Calculated properties

Ba3Sr2Ga2 (C2/m) was studied in r2SCAN meta-GGA, where its highest spin moment in any atom-centred sphere equals 0.17 μB.